Computed values

Sr2NiRh (Amm2) by r²SCAN → mass per unit volume 5.27 g/cm³, energy relative to competing phases 43 meV/atom, cohesive energy 3.57 eV per atom, Fermi-level density of states 0.43 per eV per atom
rhombohedral Sb₄Se₃ (R3̄m) by r2SCAN+rVV10 → atomic volume 28 Å³ per atom
triclinic CuB₁₁S₁₂O₅₄ (P1) by r2SCAN+rVV10 → E_f -1.7 eV per atom
beta-GaO(OH) (Pmn21), (010) surface by band alignment in G0W0 (on r2SCAN's bands) → quasiparticle ionisation energy (IE) from G_0W_0 7.04 eV, one-shot GW electron affinity at the most stable facet 0.91 eV
cubic In₃₁ZrN₃₂ (Pm3̄m) by r²SCAN → mass per unit volume 8.38 g/cm³, energy relative to competing phases 174 meV/atom, cohesive energy 3.63 eV per atom, Fermi-level density of states 0.04 per eV per atom
tetragonal Ca₁₄HgCdO₁₆ (P4/mmm) by HSE06 → computed E_g 2.8 eV
rhombohedral Zr₂Mn₃Ni(101̄1) surface (R3̄m) by r²SCAN → ΔE_F* (r2SCAN) -2.092 eV
orthorhombic CaMgO₂ (Pmmn) by HSE06 → computed minimum vertical gap between the valence and conduction bands 6.03 eV
monoclinic BaGdCl₅(111) surface (C2/c) by r2SCAN+rVV10 (remark: about 1.2 eV less on a face of like energy) → semilocal EA 4.21 eV, depth of the valence band maximum below the vacuum level in semilocal DFT 7.59 eV
tetragonal Sr₂₄HfTi₇O₄₀ (I4̄m2) by r2SCANh → atomic volume 15 Å³ per atom
orthorhombic Zr₄Ga₃Ge(001) surface (Pmm2), sites: 1 by RPA, on RPBE's structures → RPA adsorption energy of H -0.44 eV
Zr48CrSi15 (P1) by r²SCAN (remark: the magnetic order is undecided) → total magnetic moment per atom 0.0 μB/atom
monoclinic Zn₈SbO₅(BO₃)₂(OH)₃ (C2) by G₀W₀@r2SCAN → computed difference between the direct and fundamental G0W0 band gaps without excitonic effects 0.00 eV
trigonal BiGaTeO₆(0001) surface (P312) by r²SCAN → H₂ adsorption energy ΔE_ads in the molecular state from r2SCAN -0.08 eV
orthorhombic PrGeSi(001) surface (Imma) by RPBE → E_ad of H using RPBE 0.01 eV
BiGeTe3 (R-3) by rev-vdW-DF2 → atomic volume 34 Å³ per atom